Computed values

[HSE06 on r²SCAN geometries] low-density a-InGaZnO4 (ρ = 4.75 g/cm³), O atom (bonded to 2 Ga and 1 Zn; 2.67 Å from the defect) at interstitial H (charge -1; as a hydroxyl; nearest metals Ga at 2.3 Å, Zn at 2.5 Å, Ga at 2.7 Å, Ga at 2.8 Å and Zn at 3.0 Å) (remark: such values missed their lab check; a learned potential made the glass; it may ionize in a larger cell; metals trap two of the electrons, and in HSE06 such forms are almost never as stable as charge +1; includes a lasting rearrangement of the glass): electric quadrupole coupling constant C_Q of the O-17 nucleus = 5.04 MHz